Calculated properties

Ac₂O₃ (actinium oxide) (No. 164), temperature: 300 | r2SCAN meta-GGA | κL,c(300 K) from DFT (r2SCAN) + phonon BTE: 3.55 W/m·K
Be₃SiAs₂Se₂ (No. 115), temperature: 300, grain: 20 | r2SCAN meta-GGA | κL,c(300 K) from DFT (r2SCAN) + phonon BTE: 60.67 W/m·K
Nb₂SiTe₄ (No. 14), temperature: 300 | r²SCAN+rVV10 | κL,c(300 K) from DFT (r2SCAN) + phonon BTE: 2.98 W/m·K
InSnTaO₆ (indium tin tantalum oxide) (No. 102), temperature: 300 | r2SCAN meta-GGA | κL,c(300 K) from DFT (r2SCAN) + phonon BTE: 17.26 W/m·K